Calculated properties

1. PbY16Ni15O56 (R-3m): r²SCAN+U density ρ 5.89 g/cc, energy relative to the most stable decomposition products 67 meV per atom
2. Cu2CdSiTeS3 (Cm): r²SCANh theoretical smallest valence-to-conduction band separation at the same k-point 1.76 eV, theoretical band-gap energy (incl. SOC) 1.67 eV, density ρ 4.83 g/cc, energy relative to the most stable decomposition products 52 meV per atom
3. Ir2Ga2Sn (P-4c2): DFT (r2SCAN) density ρ 12.45 g/cc, crystal binding energy relative to isolated atoms 4.99 eV/atom, density of states at the Fermi energy 0.10 per eV per atom
4. Hf3NiPt2 (Pnma): DFT (r2SCAN) shear elastic modulus 50 GPa, Young modulus 137 GPa
5. Nb7MoCo8Sn8 (F-43m): DFT (r2SCAN) E_form -0.22 eV/atom
6. PbMg8Si7F48 (P1): DFT (r2SCAN) density ρ 3.52 g/cc, energy relative to the most stable decomposition products 56 meV per atom, crystal binding energy relative to isolated atoms 4.85 eV/atom
7. nickel arsenide (Cmcm): DFT (r2SCAN) net magnetic moment μ 0.00 μB/atom
8. Mo5ReAsTe7 (P-1): DFT (r2SCAN) density ρ 7.52 g/cc, energy relative to the most stable decomposition products 60 meV per atom, crystal binding energy relative to isolated atoms 4.12 eV/atom, density of states at the Fermi energy 0.42 per eV per atom